DFT results

## elementary step *H2O → *OH + *H on Rh(211) in the presence of 1.7 adsorbed MeCp per nm², 1.78 nm² of surface per periodic cell
harmonic transition-state theory on optB88-vdW//rev-vdW-DF2 results
remark: the same calculation in rev-vdW-DF2 missed its lab check on clean surfaces' barriers; the layer rearranges into a lower form than its reference; the layer has a lower arrangement that the search missed; counts from the reactant's rearranged layer
log10 of the rate constant of the forward reaction in s⁻¹ at 200 °C: 7.4
log10 of the rate constant of the forward reaction in s⁻¹ at 300 °C: 8.3
log10 of the rate constant of the forward reaction in s⁻¹ at 400 °C: 8.9

## dissociation of adsorbed CH2CCHCCH into adsorbed CHCCHCCH and H on Ir(100)
harmonic transition-state theory on RPBE//rev-vdW-DF2 results
log10 of the rate constant of the forward reaction in s⁻¹ at 200 °C: 6.9
log10 of the rate constant of the forward reaction in s⁻¹ at 300 °C: 8.0
log10 of the rate constant of the forward reaction in s⁻¹ at 400 °C: 8.8
log10 of the reverse reaction rate per site in s⁻¹ at unit coverages and 300 °C: 7.1
log10 of the probability of reaction per surface impingement from the gas at 300 °C: 0.0

## N2H4* → NH2NH* + H* on Ru(0001) precovered with 5.9 Cl/nm², 1.02 nm² of surface per periodic cell
harmonic transition-state theory on RPBE//rev-vdW-DF2 results
log10 of the rate constant of the forward reaction in s⁻¹ at 200 °C: 1.8
log10 of the rate constant of the forward reaction in s⁻¹ at 300 °C: 3.9
log10 of the rate constant of the forward reaction in s⁻¹ at 400 °C: 5.3
log10 of the reverse reaction rate per site in s⁻¹ at unit coverages and 300 °C: 4.2